{"compound": "TmIn₂Sn", "space_group": "P4/mmm, No. 123", "method": "r2SCAN meta-GGA", "crystallographic density Dx [g/cm^3]": 8.79, "signed distance to the hull of all other phases (positive above) [meV per atom]": 18, "D(EF) [per eV per atom]": 0.43}
{"compound": "NaYTe2", "space_group": "R-3m", "method": "the study of doping limits (r2SCAN+rVV10, against HSE06's band edges)", "p-type doping limit relative to the valence band maximum [eV]": -0.03, "depth of the n-type pinning level below the bottom of the conduction band [eV]": -0.606}
{"compound": "Mn₃Ni₂RhP₃", "space_group": "Amm2, No. 38", "method": "r2SCAN meta-GGA", "rigidity modulus [GPa]": 76, "elastic modulus (E) [GPa]": 195}
{"compound": "Hg₂GeSiP₄", "space_group": "I-4, No. 82", "method": "r2SCAN+rVV10", "cell volume per atom [Å3/atom]": 21.5}
{"compound": "TaRh₂Pd", "space_group": "I4/mmm, No. 139", "method": "r2SCAN meta-GGA", "net magnetization [μB per atom]": 0.00}
{"compound": "Bi₂Zr₄O₁₁", "space_group": "C2/c, No. 15", "method": "r2SCAN meta-GGA", "cell volume per atom [Å3/atom]": 15.1}
{"compound": "L11 PtCu(0001) surface", "method": "RPBE", "ΔE_ads of undissociated O₂ at the RPBE level [eV]": -0.62}
{"compound": "Fe₂Be", "space_group": "I4/mmm, No. 139", "method": "r2SCAN meta-GGA", "highest magnetic moment on any atom [μ_B]": 2.56, "magnetic polarization J [T]": 1.78, "spin polarization ratio at the Fermi energy (absolute value) [%]": 48, "magnetic energy difference ΔE = E_other − EFM (lowest-energy other order) [meV per magnetic atom]": 103}
{"compound": "ErBiO₃", "space_group": "R3c, No. 161", "method": "r2SCAN+rVV10", "remark": "4f moments left out", "net magnetization [μB per atom]": 0.00}
{"compound": "Zr8V15O52(AsO4)", "space_group": "R3", "method": "HSE06 hybrid DFT", "theoretical Eg^SOC [eV]": 4.09}
{"compound": "YCu₂Ga₃(51-1) surface", "space_group": "C2/m, No. 12", "method": "r2SCAN+rVV10", "WF [eV]": 4.21}
{"compound": "defect chalcopyrite CdIn2Te4", "space_group": "I-4", "method": "DD-RSH-CAM with spin-orbit coupling", "theoretical energy by which the lowest direct gap exceeds the band gap with the DD-RSH-CAM functional [eV]": 0.00}
{"compound": "Bi₈Zn₁₆V₇SbO₄₈", "space_group": "P1, No. 1", "method": "HSE06 hybrid DFT", "theoretical energy band gap [eV]": 4.03}
{"compound": "TiSnO₄", "space_group": "Cmmm, No. 65", "system": "neutral point defect V_Sn", "method": "r2SCAN meta-GGA", "net magnetic moment of the vacancy supercell relative to the pristine supercell [μ_B]": 0.00}
{"compound": "LaPt₁₂B₆", "space_group": "Cmc2₁, No. 36", "method": "r2SCAN meta-GGA", "formation energy [eV atom⁻¹]": -0.41}
{"compound": "Sr₃Ni₂O₆", "space_group": "I4/mmm, No. 139", "method": "r2SCAN meta-GGA", "highest magnetic moment on any atom [μ_B]": 0.84, "magnetic polarization J [T]": 0.00, "spin polarization ratio at the Fermi energy (absolute value) [%]": 0.00, "magnetic energy difference ΔE = E_other − EFM (lowest-energy other order) [meV per magnetic atom]": -5}
{"compound": "Co2MnGe", "space_group": "Fm-3m", "system": "(210) surface", "method": "r2SCAN meta-GGA", "surface energy σ [J m⁻²]": 2.22}
{"compound": "CaZn₇Sn₁₆O₄₀", "space_group": "Fmm2, No. 42", "method": "r2SCANh", "net magnetization [μB per atom]": 0.00}
{"compound": "NaLiBi(100) surface", "space_group": "Pmmn, No. 59", "method": "r2SCAN+rVV10", "WF [eV]": 3.44}
{"compound": "beta-GaS", "system": "point defect Hᵢ", "method": "r2SCAN+rVV10, against HSE06's band edges", "energy separation between the deepest defect level and the nearest band edge [eV]": 1.17, "donor transition level below the conduction band minimum [eV]": 1.23, "acceptor energy level EA measured from the top of the valence band [eV]": 1.17, "formation energy of H_i⁺ at the VBM [eV]": 0.83}
{"compound": "ordered FeGa₀.₂Al₀.₈", "space_group": "P4/mmm, No. 123", "system": "spin polarisation off", "method": "r2SCAN meta-GGA", "theoretical energy band gap [eV]": 0.00}
{"compound": "La₈Ir₂₄Ga₁₅As", "space_group": "Cmm2, No. 35", "method": "r2SCAN meta-GGA", "net magnetization [μB per atom]": 0.00}
{"compound": "KV3O7", "space_group": "C2/m", "system": "(20-1) surface", "method": "r2SCAN meta-GGA", "surface energy σ [J m⁻²]": 0.65}
{"compound": "LaMg₆Zn₄(30-31) surface", "space_group": "P-6m2, No. 187", "method": "r2SCAN meta-GGA", "surface energy σ [J m⁻²]": 1.01}
{"compound": "Ta₂Nb₅Mo₄", "space_group": "C2/m, No. 12", "method": "r2SCAN meta-GGA", "K0 [GPa]": 213}
{"compound": "CaYIr4", "space_group": "F-43m", "method": "r2SCAN meta-GGA", "K0 [GPa]": 199}
{"compound": "Sc₇NbMo₁₂O₄₈", "space_group": "P1, No. 1", "method": "HSEsol", "remark": "the magnetic order is undecided", "net magnetization [μB per atom]": 0.03}
{"compound": "Sc₂Pd₃Ga", "space_group": "P-3m1, No. 164", "method": "r2SCAN meta-GGA", "crystallographic density Dx [g/cm^3]": 7.99, "signed distance to the hull of all other phases (positive above) [meV per atom]": 24, "cohesive energy of the solid [eV atom⁻¹]": 4.74, "D(EF) [per eV per atom]": 0.54}
{"compound": "Hf₂Be₂In(201) surface", "space_group": "P4/mbm, No. 127", "method": "r2SCAN meta-GGA", "WF [eV]": 4.20}
{"compound": "NbIrGe", "space_group": "Pnma", "system": "interstitial H", "method": "r2SCAN meta-GGA", "E_bind (single H interstitial) [eV]": -0.50, "partial atomic volume of a single added H atom [Å3]": 2.2, "net cell magnetic moment change ΔM for one added H atom [μ_B]": 0.00}
{"compound": "ordered Sn₀.₇₅Ge₀.₂₅O₂", "space_group": "Immm, No. 71", "system": "point defect Hᵢ", "method": "the study of a defect (r2SCAN, against HSE06's band edges)", "defect formation energy at mid-gap under the most favorable growth conditions [eV]": -0.41}
{"compound": "ordered Hf₀.₅Zr₁.₅N", "space_group": "P-3m1, No. 164", "method": "DFT (PBEsol)", "cell volume per atom [Å3/atom]": 15.8}